{"compound": "diamond (C)", "system": "Cr at a substitutional site, charge +1, 1 unpaired electron", "method": "r2SCAN", "remark": "rough, as its electronic state depends on the k-points; sensitive to a small gap between the defect's levels", "on-site spring constant k_min of chromium in the most compliant direction [eV/Å²]": 31.7, "middle eigenvalue of the on-site force-constant matrix of Cr [eV/Å²]": 36.5, "on-site IFC of Cr (stiffest axis) [eV/Å²]": 38.6}